transition-state theory with Eckart tunneling on ωB97M-V//ωB97X-D3(BJ) predicts that the gas-phase ligand exchange NbBr5 + SiH2Cl2 → NbBr4Cl + SiH2BrCl (remark: not checked against measurements) has a log10 of the fraction of collisions leading to reaction at 100 °C (high-pressure limit) of -15.7, a log10 of the fraction of collisions leading to reaction at 200 °C (high-pressure limit) of -13.6, a log10 of the fraction of collisions leading to reaction at 300 °C (high-pressure limit) of -12.2 and a log10 of the fraction of collisions leading to reaction at 400 °C (high-pressure limit) of -11.3.
RPBE ΔSCF on r2SCAN+rVV10 geometries predicts that a surface Ta atom (bonded to 5 N, and to N of the adsorbate; 0.1 Å below the adsorbate-free surface's top heavy atom) beside intact adsorbed N2O on bare cubic TaN(100), distorted (coverage 0.65 per nm²) (remark: its lab check passed, but had no case like this; the thin slab distorts; the surface is metastable, as it has a lower form; the slab is probably too thin, so it may be 0.4 eV off; at best metastable, as a reacted form is lower) has a ΔEB(Ta 4f7/2) relative to the substrate line of 0.20 eV.
r2SCAN+rVV10//rev-vdW-DF2 predicts that the reaction 1/2 [Cu(Me-amd)]2(g) + 8/3 [AlH(CH3)2]2(g) → CuAl(s) + 1/3 Al(Me-amd)(CH3)2(g) + 2/3 AlH2(Me-amd)(g) + 10/3 Al(CH3)3(g) + 2 H2(g) (Me-amd: N,N'-dimethylacetamidinate) (remark: this method missed its lab check, putting depositions too far uphill) has an E_elec(products) − E_elec(reactants) of -0.10 eV, a ΔrG at 200 °C, pi = 1 bar for every gas of -2.64 eV, a ΔrG at 300 °C, pi = 1 bar for every gas of -3.12 eV and a ΔrG at 400 °C, pi = 1 bar for every gas of -3.60 eV.
r2SCAN+rVV10//rev-vdW-DF2 predicts that the reaction cyclo[C(CO)CHCHCHCH]* → cyclo[C(C)CHCHCHCH]* + O* on Rh(211) (remark: the same calculation in rev-vdW-DF2 missed its lab check; the slab's lower magnetic state isn't used) has an Ea from the adsorbed reactant of 0.85 eV and a transition-state energy relative to the gas-phase reactant of -3.45 eV.
HSE06+rVV10 on r2SCAN+rVV10 geometries gives one Ir atom on a substrate-free GaSe single layer with an isolated Se vacancy in the uppermost Se plane (remark: the same calculation in r2SCAN+rVV10 missed its lab check) a −ΔE_ads at the most stable site, relative to the free atom of 7.77 eV, an energy at the penetration transition state, referenced to the free atom of -1.79 eV, a most favorable site energy, adatom on the perfect sheet as reference of -6.28 eV and a transition-state energy for passing through the sheet, relative to an adatom on the pristine sheet of -0.30 eV.
r2SCAN+rVV10 predicts that a (111) superlattice of perovskite SrTiO3 and SrHfO3 (1 and 3 cation planes in turn, stress-free, space group P21/c) (remark: not checked against measurements) has a theoretical band gap of 3.53 eV.
PBE0-D3(BJ)//ωB97X-D3(BJ) predicts that the gas-phase dissociative electron attachment e⁻ + GeH3(iPr) → GeH2(iPr)⁻ + H (remark: not checked against measurements) has a 0 K thermochemical threshold energy of 2.02 eV.
HSE06-D3(BJ)//r2SCAN+rVV10 gives the reaction O-H* + Hf(MeCp)2Me(OMe) → O-Hf(MeCp)2(OMe)* + CH4 (Hf(MeCp)2Me(OMe) = methoxo(methyl)bis(methylcyclopentadienyl)hafnium) on a-HfO2 with an OH site density of 6.7 sites/nm² (1.19 nm² cell) (remark: r2SCAN+rVV10 missed its lab check on barriers; a lower path may exist; one patch of a glass that a learned potential made) an ETS − EIS, with the adsorbed state as initial state (IS) of 1.19 eV and an apparent activation energy relative to the separated reactants of -0.67 eV.
r2SCAN+rVV10 predicts that the reaction [C2H3O2]* + Hf(NMe2)4 → NMe2* + [C2H3O2]Hf(NMe2)3* (Hf(NMe2)4 = tetrakis(dimethylamido)hafnium) at a full inhibitor layer of acetic acid (bound by AcOH + OH* → C2H3O2* + H2O; 5.6 per nm²) on Cu2O(100) surface bearing 5.6 bridging OH groups per nm², representing the native oxide of copper (1.43 nm² cell) (remark: not checked against measurements; an unconfirmed saddle) has an apparent activation energy relative to the separated reactants of 0.56 eV and an ETS − EIS, with the adsorbed state as initial state (IS) of 1.15 eV.
BEEF-vdW on rescaled rev-vdW-DF2 geometries gives F out-diffusion at the Al(111) surface (2.0 F atoms/nm², from its most stable site 2.15 to 4.3 Å deep to that up to 2.15 Å deep) (remark: not checked against measurements) an Ea (overall, without ZPE) of 0.62 eV.
r2SCAN-D4//ωB97X-D3(BJ) gives the HfBr2⁻ + Cl dissociation channel of electron attachment to an isolated HfClBr2 molecule (remark: not checked against measurements) a 0 K thermochemical threshold energy of 4.10 eV.
r2SCAN + Landauer transport predicts that the Σ49 (9-14)[11-2] symmetric tilt grain boundary in bcc Mo (remark: this method missed its lab check) has a RA product of 0.853 fΩ m², a mean electron reflection probability of 50.9 % and an area-normalized Landauer conductance of 0.5974 ×10¹⁵ S/m².